DFT results

CoPdOS [R3m], under uniaxial strain of +2.4% in the [0001] direction | AM05 | strain energy per atom: 8.682 meV atom⁻¹ | uniaxial tensile stress (negative in compression): 8.940 GPa
α-titanium monoxide, ε$_{biax}$ = -3% in the (001) plane | TPSS | strain energy per atom: 30.60 meV atom⁻¹ | average in-plane stress (σ$_{xx}$ + σ$_{yy}$)/2 (tensile > 0): -15.02 GPa
SiSn [Imm2], +2.4% biaxial strain in the (001) plane | DFT-LDA | strain energy per atom: 10.09 meV atom⁻¹ | average in-plane stress (σ$_{xx}$ + σ$_{yy}$)/2 (tensile > 0): 2.507 GPa
WTa$_{7}$C$_{6}$Si$_{2}$ [Cm], under uniaxial strain of +0.8% in the [001] direction | MACE-MPA-0 (machine-learned potential) | strain energy per atom: 0.585 meV atom⁻¹ | uniaxial tensile stress (negative in compression): 1.851 GPa
PbSi9 [I-4], +5.4% shear strain between [110] and [001] | GGA-PBE | strain energy per atom: 13.05 meV atom⁻¹ | τ$_{shear}$: 3.514 GPa
Ni$_{5}$Pt$_{2}$Fe$_{3}$ [C2/m], under biaxial strain of +4.5% in the (001) plane, other dimensions fixed | EAM (force field) | strain energy per atom: 49.19 meV atom⁻¹ | average in-plane stress (σ$_{xx}$ + σ$_{yy}$)/2 (tensile > 0): 13.37 GPa
Mn$_{3}$Ge [Pm$\bar{3}$n], under uniaxial strain of -1% in the [001] direction | SevenNet-l3i5 (machine-learned potential) | strain energy per atom: 0.514 meV atom⁻¹ | uniaxial tensile stress (negative in compression): -1.500 GPa
Ta$_{2}$O$_{5}$ (tantalum(V) oxide) [Pmmn], ε$_{biax}$ = +1.5% in the (001) plane | GGA-PBEsol | strain energy per atom: 10.08 meV atom⁻¹ | average in-plane stress (σ$_{xx}$ + σ$_{yy}$)/2 (tensile > 0): 7.791 GPa
CuCl (cuprous chloride) [I4$_{1}$/amd], under uniaxial strain of +1.6% in the [100] direction | PET-MAD-S 1.6 (machine-learned potential) | strain energy per atom: 0.351 meV atom⁻¹ | uniaxial tensile stress (negative in compression): 0.329 GPa
Ga$_{5}$InP$_{6}$ [Cm], under biaxial strain of +3% in the (001) plane, other dimensions fixed | GGA-PBE | strain energy per atom: 19.34 meV atom⁻¹ | average in-plane stress (σ$_{xx}$ + σ$_{yy}$)/2 (tensile > 0): 4.452 GPa
cubic barium titanium oxide [Pm$\bar{3}$m], under uniaxial strain of -2.4% in the [110] direction | GGA-PBE | strain energy per atom: 6.775 meV atom⁻¹ | uniaxial tensile stress (negative in compression): -6.882 GPa
Al2PAs [R-3m], +1% biaxial strain in the (0001) plane | MACE-MPA-0 (machine-learned potential) | strain energy per atom: 1.600 meV atom⁻¹ | average in-plane stress (σ$_{xx}$ + σ$_{yy}$)/2 (tensile > 0): 1.474 GPa
ordered Ge$_{0.125}$Si$_{0.875}$ [R3m], ε$_{biax}$ = -3% in the (0001) plane | PET-OMAD-S (machine-learned potential) | strain energy per atom: 22.29 meV atom⁻¹ | average in-plane stress (σ$_{xx}$ + σ$_{yy}$)/2 (tensile > 0): -6.050 GPa
thortveitite-type magnesium pyroarsenate, under uniaxial strain of -1.6% in the [100] direction | GGA-PBEsol | strain energy per atom: 0.930 meV atom⁻¹ | uniaxial tensile stress (negative in compression): -1.374 GPa
Sn$_{2}$CuAu [Pmma], +4.5% shear, axes [100] and [001] | PET-OMat-S (machine-learned potential) | strain energy per atom: 3.327 meV atom⁻¹ | τ$_{shear}$: 1.061 GPa
ordered Sn$_{0.75}$Si$_{0.25}$ [P$\bar{4}$m2], under uniaxial strain of +1.6% in the [110] direction, other dimensions fixed | GGA-PBEsol | strain energy per atom: 1.788 meV atom⁻¹ | uniaxial tensile stress (negative in compression): 1.190 GPa
CdI2-type hafnium diselenide, ε$_{biax}$ = -1% in the (0001) plane | r2SCAN+rVV10 | strain energy per atom: 2.523 meV atom⁻¹ | average in-plane stress (σ$_{xx}$ + σ$_{yy}$)/2 (tensile > 0): -1.557 GPa
ordered Si$_{0.5}$Ge$_{0.5}$ [R3m], ε$_{biax}$ = +1.6% in the (0001) plane | GGA-PBE | strain energy per atom: 6.153 meV atom⁻¹ | average in-plane stress (σ$_{xx}$ + σ$_{yy}$)/2 (tensile > 0): 2.710 GPa
ordered Ga$_{0.5}$Al$_{0.5}$Sb [R3m], under uniaxial strain of -2.25% in the [0001] direction, other dimensions fixed | GGA-PBEsol | strain energy per atom: 4.988 meV atom⁻¹ | uniaxial tensile stress (negative in compression): -2.422 GPa
Mo$_{2}$S$_{2}$SeTe [P3m1], ε$_{biax}$ = +1% in the (0001) plane | r2SCAN+rVV10 | strain energy per atom: 2.885 meV atom⁻¹ | average in-plane stress (σ$_{xx}$ + σ$_{yy}$)/2 (tensile > 0): 2.231 GPa
Cd3SSeTe [P3m1], -3% biaxial strain in the (11-20) plane | Stillinger-Weber (force field) | strain energy per atom: 16.57 meV atom⁻¹ | average in-plane stress (σ$_{xx}$ + σ$_{yy}$)/2 (tensile > 0): -3.166 GPa
Cu$_{2}$CaO$_{2}$ [I4$_{1}$/amd], ε$_{biax}$ = -2% in the (001) plane | PET-OMat-S+D3(BJ) (machine-learned potential) | strain energy per atom: 3.664 meV atom⁻¹ | average in-plane stress (σ$_{xx}$ + σ$_{yy}$)/2 (tensile > 0): -2.429 GPa
ordered W$_{0.5}$Mo$_{0.5}$ [Cmmm], +1.5% shear, axes [100] and [001] | PET-MAD-S 1.6 (machine-learned potential) | strain energy per atom: 1.193 meV atom⁻¹ | τ$_{shear}$: 1.589 GPa
ordered AlAs$_{0.5}$Sb$_{0.5}$ [R3m], under uniaxial strain of -3% in the [0001] direction | MACE-MPA-0 (machine-learned potential) | strain energy per atom: 7.181 meV atom⁻¹ | uniaxial tensile stress (negative in compression): -2.910 GPa